First-principles data

Q: What does v2-sregTM give for Sc2CoIn in P4/mmm (-0.5% biaxial strain in the (100) plane)?
A: The D(E) averaged from about 0.2 eV below to about 0.2 eV above EF is 0.453 states/eV per atom, the average electron speed at the Fermi level is 4.510 10⁵ m/s, the DOS spin polarization near EF is 7.12 % and the largest local spin magnetic moment μ_spin is 1.294 Bohr magnetons.

Task: estimate the HSE06 result for Sc4InSnC2 in P-6m2.
Answer: D(E) averaged from about 0.2 eV below to about 0.2 eV above EF 0.202 states/eV per atom

Q: What does r2SCAN give for Ga3Ge in Fm-3m (remark: doubtful: the k-mesh, or the interpolation on it, may be too coarse)?
A: The D(E) averaged from about 0.2 eV below to about 0.2 eV above EF is 0.341 states/eV per atom and the average electron speed at the Fermi level is 13.76 10⁵ m/s.

Q: What does PBEsol give for LaPdMnGe2 in I-4m2 (+2% equibiaxial strain in (110))?
A: The D(E) averaged from about 0.2 eV below to about 0.2 eV above EF is 0.521 states/eV per atom, the DOS spin polarization near EF is 0.15 %, the largest local spin magnetic moment μ_spin is 3.432 Bohr magnetons, the E_strained − E_unstrained is 7.764 meV per atom and the mean in-plane normal stress in the tension-positive convention is 3.229 GPa.

Q: What does vdW-DF2 give for Hf3RuZn2 in P4/mmm?
A: The D(E) averaged from about 0.2 eV below to about 0.2 eV above EF is 0.481 states/eV per atom.

Task: estimate the r2SCAN+rVV10 result for YPd5Si in P4/mmm.
Answer: D(E) averaged from about 0.2 eV below to about 0.2 eV above EF 0.139 states/eV per atom

Task: estimate the LDA result for CaRhP in P63/mmc.
Answer: D(E) averaged from about 0.2 eV below to about 0.2 eV above EF 0.638 states/eV per atom

Q: What does r2SCAN give for Rh2FeSb in I4/mmm?
A: The D(E) averaged from about 0.2 eV below to about 0.2 eV above EF is 0.531 states/eV per atom, the average electron speed at the Fermi level is 4.210 10⁵ m/s, the DOS spin polarization near EF is -42.62 % and the largest local spin magnetic moment μ_spin is 3.223 Bohr magnetons.